Simulation summary

Formula  Symmetry  Case  Functional  Isotropic ¹¹B hyperfine coupling a [MHz]  Axial ¹¹B hyperfine coupling b (A∥ = a + 2b) [MHz]  Quadrupole coupling eQVzz/h of ¹¹B [MHz]  Net spin on the atom (in its Voronoi cell) [electrons]
BN  F-43m  Cr on B's site, charge 0, spin 3/2, about C2v symmetry, nucleus: B with 4 N at 1.53 to 1.59 Å, 2.55 Å from the atom with the most spin, mean of 4 alike  DD-PBE0 on HSE06 geometries  4.01  1.48  0.36  0.010